DFT results

InAl5Sb6 (space group Pm)
functional: DFT (PBEsol)
formation energy per atom: -0.1 eV/atom

In₂MnHf₂S₆ (space group C2/m, #12)
functional: AM05
remark: doubtful: it includes the strain energy of another functional's geometry
formation energy per atom: -1.0 eV/atom

Ba2AgCu (space group R3m)
functional: r2SCAN+SOC
remark: doubtful: it includes the strain energy of another functional's geometry
formation energy per atom: -0.1 eV/atom

Al₂Nb₂C₃ (space group C2/m, #12)
functional: HSE06 hybrid DFT
formation energy per atom: -0.1 eV/atom

Zr3S2Te2Se2 (space group P1)
functional: r2SCAN meta-GGA
remark: doubtful: it includes the strain energy of another functional's geometry
formation energy per atom: -1.5 eV/atom

Ta₂RuPdSn₂ (space group I-42d, #122)
functional: MACE-MPA-0 (machine-learned potential)
formation energy per atom: -0.1 eV/atom

Ti₆Ru₅Ir (space group Immm, #71)
functional: r2SCAN meta-GGA
formation energy per atom: -0.9 eV/atom

Rb3RhClF5 (space group Cm)
functional: DFT-LDA
remark: doubtful: it includes the strain energy of another functional's geometry
formation energy per atom: -2.3 eV/atom

BaCaCoWO₆ (space group F-43m, #216)
functional: DFT (PBEsol)
formation energy per atom: -2.4 eV/atom

Fe₂Co₄Ni₃Pd (space group P1, #1)
functional: PET-OMat-S (machine-learned potential)
formation energy per atom: 0.0 eV/atom

FeCo4PdPt5Cu (space group Pm)
functional: MACE-MPA-0 (machine-learned potential)
formation energy per atom: -0.1 eV/atom

V₅Cr (space group P6₃/mmc, #194)
functional: r2SCAN meta-GGA
formation energy per atom: 0.1 eV/atom

RuNi5Cu2 (space group Immm)
functional: DFT (PBEsol)
formation energy per atom: 0.1 eV/atom

NbReS₂Te₂ (space group Imm2, #44)
functional: PET-MAD-S 1.6 (machine-learned potential)
formation energy per atom: -0.7 eV/atom

TaWS₃Se (space group Cm, #8)
functional: vdW-DF3-opt1
formation energy per atom: -1.0 eV/atom

PdSiGe₂P₂ (space group P1, #1)
functional: r2SCAN meta-GGA
formation energy per atom: -0.2 eV/atom

Ti10TaNb (space group C2/m)
functional: rVV10
remark: doubtful: it includes the strain energy of another functional's geometry
formation energy per atom: 0.1 eV/atom

NaCoNi₂O₆ (space group C2/m, #12)
functional: HSE06 hybrid DFT
formation energy per atom: -1.1 eV/atom

TaAu₅ (space group P-62m, #189)
functional: r2SCAN+SOC
remark: doubtful: it includes the strain energy of another functional's geometry
formation energy per atom: -0.1 eV/atom

Sc₂RuAl₃ (space group P6₃/mmc, #194)
functional: mBEEF
remark: doubtful: it includes the strain energy of another functional's geometry
formation energy per atom: -0.7 eV/atom

SbSeO (space group C2)
functional: MACE-MPA-0+D3(BJ) (machine-learned potential)
remark: doubtful: it relaxed to a cell whose proportions differ from the given one's by over 8%
formation energy per atom: -0.9 eV/atom

FeOs₃In₁₂ (space group Amm2, #38)
functional: TM
remark: doubtful: it includes the strain energy of another functional's geometry
formation energy per atom: 0.0 eV/atom

SrAuBi (space group F-43m, #216)
functional: BEEF-vdW
remark: doubtful: it includes the strain energy of another functional's geometry
formation energy per atom: -0.7 eV/atom

In₃GaTe₂S₂ (space group Pm, #6)
functional: PET-OMAD-S+D3(BJ) (machine-learned potential)
formation energy per atom: -0.3 eV/atom

MgRuO₄ (space group P2/c, #13)
functional: MACE-MPA-0 (machine-learned potential)
formation energy per atom: -1.6 eV/atom

BaSrAl₂ (space group Cmcm, #63)
functional: MACE-MPA-0 (machine-learned potential)
formation energy per atom: -0.2 eV/atom

Cd₂HgZn₃S₆ (space group Pm, #6)
functional: r2SCAN meta-GGA
formation energy per atom: -0.8 eV/atom

Sc₄Cu₄Al₄InSn₃ (space group Immm, #71)
functional: MACE-MPA-0 (machine-learned potential)
formation energy per atom: -0.3 eV/atom

Sc₆ZnSb₂ (space group P-62m, #189)
functional: DFT (PBEsol)
formation energy per atom: -0.6 eV/atom

MoO₃ (space group P4/nmm, #129)
functional: r2SCAN meta-GGA
formation energy per atom: -2.1 eV/atom
measured: MoO3 (Pnma): formation enthalpy = -180 kcal/mol

AgZnVO₄ (space group I-4, #82)
functional: DFT (PBEsol)
formation energy per atom: -1.6 eV/atom

Ir3NiB3 (space group R-3)
functional: HSE06 hybrid DFT
formation energy per atom: -0.3 eV/atom